PBE predicts that LaLuAl2O6 (space group R32, no. 155) (remark: without LO-TO splitting) has a highest zone-center phonon frequency of 728 cm⁻¹.

PET-OMat-S (machine-learned potential) predicts that Ba2PCl (space group R-3m, no. 166) (+4.5% strain applied along the [1-100] axis) (remark: without LO-TO splitting) has a highest zone-center phonon frequency of 211 cm⁻¹.